Simulation summary

Q: What does r2SCAN give for La2Rh3Cd (R-3m) (with the lattice vectors of La2Rh3Zn)?
A: The elastic constant C33 is 286.7 GPa, the elastic constant C44 is 41.99 GPa, the Poisson's ratio (Hill average) is 0.359, the longitudinal speed of sound in a polycrystal is 4.528 km/s, the transverse speed of sound in a polycrystal is 2.126 km/s and the elastic Debye temperature is 267.4 K.

Task: estimate the r2SCAN result for ordered Ba0.5Ca0.5Te (P4/mmm).
Answer: elastic constant C33 80.47 GPa, elastic constant C44 14.47 GPa, Poisson's ratio (Hill average) 0.254, longitudinal speed of sound in a polycrystal 3.679 km/s, transverse speed of sound in a polycrystal 2.112 km/s and elastic Debye temperature 206.1 K

Task: estimate the HSE06 result for LaRuPb (P4/nmm).
Answer: elastic constant C33 97.08 GPa, elastic constant C44 11.37 GPa and Poisson's ratio (Hill average) 0.310

Q: What does r2SCAN give for MgPd5Al2 (I4/mmm)?
A: The elastic constant C33 is 177.7 GPa, the elastic constant C44 is 81.22 GPa, the Poisson's ratio (Hill average) is 0.333, the longitudinal speed of sound in a polycrystal is 5.089 km/s, the transverse speed of sound in a polycrystal is 2.546 km/s and the elastic Debye temperature is 347.0 K.